We ran r²SCAN, initial state alone on TaW5O20N (#8) (element: O) and found that its site-averaged O 1s BE (initial-state approximation) is 527.81 eV and its range of initial-state O 1s binding energies across sites is 7.56 eV.
When Ba5SrFe4Ga2Si3O21 (P2) (element: O) is calculated with r²SCAN, initial state alone, the site-averaged O 1s BE (initial-state approximation) is 528.06 eV and the range of initial-state O 1s binding energies across sites is 3.43 eV.